Calculations on CoAsS4 [C2/m, monoclinic] with rev-vdW-DF2 yield a hole mass (harmonic mean over directions) of 1.003 m_e. Calculations on CS14 [R-3m] (at 4.5 GPa) with HSE06+D3 (remark: without LO-TO splitting) yield a highest zone-center phonon of 1566 cm⁻¹. With r2SCAN, we obtain for Sr3Ti2ZrO9 [P-3m1, trigonal] (under biaxial strain of +2.4% in the (0001) plane) a lattice constant a of 5.766 Å, a lattice constant c of 6.806 Å, a density of 5.032 g/cm³, a mean distance to the nearest neighbour of 2.143 Å, a shortest distance from Ti to its first shell of neighbours of 1.962 Å and a longest distance from Ti to its first shell of neighbours of 1.996 Å. Calculations on Ba2InAl3 [Cm, monoclinic] with PET-OMat-S (machine-learned potential) yield a volume of 29.0 Å³ per atom.